DFT results

When MnLiNa2F5 in Ima2 is calculated with r2SCAN+U, with HSE06's ε∞, the wavenumber of the highest vibrational mode at the Brillouin zone center with TO–LO splitting is 582 cm^-1 and the inverse effective dielectric constant (1/ε∞ − 1/ε_0) is 0.360.